Computed values

crystal, system, method, remark, net Bader charge on the cluster [e], net Hirshfeld spin moment on the cluster [μB]
6-atom tungsten nucleus on the clean α-MoO3(010) surface, most stable three-dimensional or standing geometry, r2SCAN+rVV10, may include a change of the surface itself; an atom lies within the surface, 7.76, 0.8